hexagonal NbSi2(0001) on hexagonal MoTe2(0001) / r²SCAN+rVV10 / smallest cross-interface atomic separation: 2.87 angstrom / interfacial dipole shift: -0.18 eV
fcc Ni(100) on orthorhombic GeAsSe(001) / r²SCAN+rVV10 / smallest cross-interface atomic separation: 2.27 angstrom / interfacial dipole shift: -0.08 eV